Simulation summary

At the transition-state theory on optB88-vdW//r²SCAN+rVV10 level, dicarbonyl(methylcyclopentadienyl)(nitrosyl)molybdenum adsorbed on amorphous Ta₂O₅ surface with an OH density of 4.7 nm⁻² (1.27 nm² supercell) (remark: not checked against measurements; one patch of a glass that a learned potential made; the slab has a lower form) shows a Arrhenius activation energy of molecular desorption (250 °C) of 1.33 eV, a log10 of the rate constant of molecular desorption in s⁻¹ (150 °C) of 3.1, a log10 of the rate constant of molecular desorption in s⁻¹ (250 °C) of 6.2, a log10 of the rate constant of molecular desorption in s⁻¹ (350 °C) of 8.2 and a log10 of the rate constant of molecular desorption in s⁻¹ (450 °C) of 9.7. At the transition-state theory on r²SCAN+rVV10 level, H2 adsorbed on AlN(0001), with NH2 on three in four of the top Al atoms and NH3 on the rest, carrying the product of Mo(MeCp)(CO)2(NO) → Mo(MeCp)(CO)(NO)* + CO (1.00 nm² supercell) (remark: not checked against measurements; the polar slab has an unscreened field) shows a Arrhenius activation energy of molecular desorption (250 °C) of 0.00 eV, a log10 of the prefactor of molecular desorption in s⁻¹ (250 °C) of 12.5, a log10 of the rate constant of molecular desorption in s⁻¹ (150 °C) of 12.4, a log10 of the rate constant of molecular desorption in s⁻¹ (250 °C) of 12.4, a log10 of the rate constant of molecular desorption in s⁻¹ (350 °C) of 12.4 and a log10 of the rate constant of molecular desorption in s⁻¹ (450 °C) of 12.4. According to transition-state theory on rev-vdW-DF2//r²SCAN+rVV10, (1,3-cyclohexadiene)(methylcyclopentadienyl)iridium adsorbed on amorphous SiO₂ surface with an OH density of 4.1 nm⁻² (1.45 nm² supercell) (remark: not checked against measurements; one patch of a glass that a learned potential made; the slab has a lower form) has a Arrhenius activation energy of molecular desorption (250 °C) of 0.88 eV, a log10 of the rate constant of molecular desorption in s⁻¹ (150 °C) of 7.4, a log10 of the rate constant of molecular desorption in s⁻¹ (250 °C) of 9.4, a log10 of the rate constant of molecular desorption in s⁻¹ (350 °C) of 10.8 and a log10 of the rate constant of molecular desorption in s⁻¹ (450 °C) of 11.7. At the transition-state theory on ωB97M-V//r²SCAN+rVV10 level, MoCl5 adsorbed on hydroxylated hexagonal La₂O₃(0001) (10.0 OH/nm²) (1.20 nm² supercell) (remark: not checked against measurements; includes a rearrangement of the surface; the slab has a lower form; the surface has many forms, and lower ones may exist) shows a Arrhenius activation energy of molecular desorption (250 °C) of 4.65 eV, a log10 of the rate constant of molecular desorption in s⁻¹ (150 °C) of -36.5, a log10 of the rate constant of molecular desorption in s⁻¹ (250 °C) of -25.9, a log10 of the rate constant of molecular desorption in s⁻¹ (350 °C) of -18.7 and a log10 of the rate constant of molecular desorption in s⁻¹ (450 °C) of -13.6. According to transition-state theory on optB88-vdW//r²SCAN+rVV10, diethylzinc adsorbed on amorphous HfO₂ surface with an OH density of 6.7 nm⁻² (1.19 nm² supercell) (remark: not checked against measurements; one patch of a glass that a learned potential made) has a Arrhenius activation energy of molecular desorption (250 °C) of 0.91 eV, a log10 of the rate constant of molecular desorption in s⁻¹ (150 °C) of 6.3, a log10 of the rate constant of molecular desorption in s⁻¹ (250 °C) of 8.4, a log10 of the rate constant of molecular desorption in s⁻¹ (350 °C) of 9.8 and a log10 of the rate constant of molecular desorption in s⁻¹ (450 °C) of 10.8. At the transition-state theory on rev-vdW-DF2//r²SCAN+rVV10 level, diethylzinc adsorbed on a full inhibitor layer of aniline (bound by aniline → C6H6N* + ½ H2; 4.5 per nm²), less one molecule per cell, on bare TiN(100) slab (1.78 nm² supercell) (remark: not checked against measurements; its electronic state is in doubt; with estimated vibrations) shows a Arrhenius activation energy of molecular desorption (250 °C) of 0.60 eV, a log10 of the rate constant of molecular desorption in s⁻¹ (150 °C) of 9.8, a log10 of the rate constant of molecular desorption in s⁻¹ (250 °C) of 11.2 and a log10 of the rate constant of molecular desorption in s⁻¹ (350 °C) of 12.1. According to transition-state theory on ωB97M-V//r²SCAN+rVV10, H2 adsorbed on amorphous Al2O3 with 7.2 OH per nm², carrying the product of O-H* + Ru(acac)2(CO)2 → O-Ru(acac)(CO)2* + Hacac (2.22 nm² supercell) (remark: not checked against measurements; one patch of a glass that a learned potential made; the slab has a lower form) has a Arrhenius activation energy of molecular desorption (250 °C) of 0.79 eV, a log10 of the rate constant of molecular desorption in s⁻¹ (150 °C) of 6.0, a log10 of the rate constant of molecular desorption in s⁻¹ (250 °C) of 7.8, a log10 of the rate constant of molecular desorption in s⁻¹ (350 °C) of 9.0 and a log10 of the rate constant of molecular desorption in s⁻¹ (450 °C) of 9.9. At the transition-state theory on rev-vdW-DF2//r²SCAN+rVV10 level, MoF6 adsorbed on a full inhibitor layer of butanal (bound by butanal → C4H7O* + ½ H2; 5.9 per nm²), less one molecule per cell, on bare Mo(110) (1.54 nm² cell) (remark: not checked against measurements; it binds more strongly between the inhibitors; the adsorbed precursor is ionized, so this holds only at about one per cell; with estimated vibrations) shows a Arrhenius activation energy of molecular desorption (400 °C) of 1.27 eV, a log10 of the rate constant of molecular desorption in s⁻¹ (250 °C) of 3.1, a log10 of the rate constant of molecular desorption in s⁻¹ (400 °C) of 5.8 and a log10 of the rate constant of molecular desorption in s⁻¹ (550 °C) of 7.5. According to transition-state theory on HSE06-D3(BJ)//r²SCAN+rVV10, H2 adsorbed on amorphous WO3 with 4.1 OH per nm² (a model of tungsten's native oxide), carrying the product of O-H* + Mo(NMe2)4 → O-Mo(NMe2)3* + HNMe2 (1.46 nm² supercell) (remark: not checked against measurements; one patch of a glass that a learned potential made; the precursor's own reaction is doubtful) has a Arrhenius activation energy of molecular desorption (250 °C) of 0.01 eV, a log10 of the rate constant of molecular desorption in s⁻¹ (150 °C) of 12.4, a log10 of the rate constant of molecular desorption in s⁻¹ (250 °C) of 12.4, a log10 of the rate constant of molecular desorption in s⁻¹ (350 °C) of 12.5 and a log10 of the rate constant of molecular desorption in s⁻¹ (450 °C) of 12.4. At the transition-state theory on optB88-vdW//r²SCAN+rVV10 level, MoCl5 adsorbed on a full inhibitor layer of phenylphosphonic acid (bound by PhPO3H2 → PC6H6O3* + ½ H2; 2.0 per nm²) on W(110) (clean surface) (1.48 nm² supercell) (remark: not checked against measurements; the adsorbed precursor is ionized, so this holds only at about one per cell; with estimated vibrations) shows a Arrhenius activation energy of molecular desorption (400 °C) of 2.35 eV, a log10 of the rate constant of molecular desorption in s⁻¹ (250 °C) of -5.8, a log10 of the rate constant of molecular desorption in s⁻¹ (400 °C) of -0.7 and a log10 of the rate constant of molecular desorption in s⁻¹ (550 °C) of 2.5. At the transition-state theory on rev-vdW-DF2//r²SCAN+rVV10 level, RuO4 adsorbed on a full inhibitor layer of 1-octanethiol (bound by OctSH → C8H17S* + ½ H2; 5.7 per nm²) on Ru(0001) (clean surface) (1.57 nm² supercell) (remark: not checked against measurements; it binds more strongly between the inhibitors; the adsorbed precursor is ionized, so this holds only at about one per cell; with estimated vibrations) shows a Arrhenius activation energy of molecular desorption (250 °C) of 0.51 eV, a log10 of the rate constant of molecular desorption in s⁻¹ (150 °C) of 9.3, a log10 of the rate constant of molecular desorption in s⁻¹ (250 °C) of 10.5 and a log10 of the rate constant of molecular desorption in s⁻¹ (350 °C) of 11.2. According to transition-state theory on r²SCAN+rVV10, tricarbonyl(trimethylenemethane)ruthenium adsorbed on a full inhibitor layer of butylphosphonic acid (bound by BuPO3H2 → PC4H10O3* + H*; 2.8 per nm²), less one molecule per cell, on OH-covered wurtzite CoO(0001) (5.7 bridging OH/nm²) as a model for the native oxide on Co (1.40 nm² supercell) (remark: not checked against measurements; with estimated vibrations) has a Arrhenius activation energy of molecular desorption (250 °C) of 0.86 eV, a log10 of the prefactor of molecular desorption in s⁻¹ (250 °C) of 17.6, a log10 of the rate constant of molecular desorption in s⁻¹ (150 °C) of 7.3, a log10 of the rate constant of molecular desorption in s⁻¹ (250 °C) of 9.3 and a log10 of the rate constant of molecular desorption in s⁻¹ (350 °C) of 10.6.